α-cristobalite SiO<sub>2</sub>(101) surface with 4.9 single silanol groups/nm², reaction O-SiH2I* + NH2 → O-SiHI* + NH3 (hydrogen abstraction by a radical; following O-H* + SiH2I2 → O-SiH2I* + HI; the grafted Si is bonded to one O of the surface), A<sub>cell</sub> = 1.63 nm²
functional: r²SCAN+rVV10
remark: not checked against measurements; depends by tenths of an eV on whether the radical is hydrogen-bonded; depends on whether the radical takes a hydrogen bond
transition-state energy above the adsorbed reactants: 0.08 eV
transition state energy E<sub>TS</sub> referenced to the non-interacting reactants: -0.51 eV
reverse barrier height measured from the adsorbed product state: 1.05 eV
overall activation energy (maximum energy increase from any state to any later state, including desorption): 0.66 eV

Br-terminated Si(001)-(2×1) except at the reaction site, reaction PH3(g) → PH2* + H* (dissociative adsorption) at the two atoms of one dimer (bare Si and bare Si), in-plane supercell area 2.36 nm²
functional: rev-vdW-DF2//r²SCAN+rVV10
remark: r2SCAN+rVV10 missed its lab check on barriers
transition-state energy relative to the adsorbed state: 0.65 eV
relative energy of the transition state (zero = separated reactants): -0.68 eV
activation energy of the reverse reaction: 1.57 eV